Computed values

rVV10 run on orthorhombic germanium(II) sulfide, free-standing 2D crystal, 3 layers finished: nearest-neighbor distance averaged over all atoms = 2.474 angstrom, thickness excluding van der Waals radii = 13.40 angstrom, average interlayer spacing = 5.382 angstrom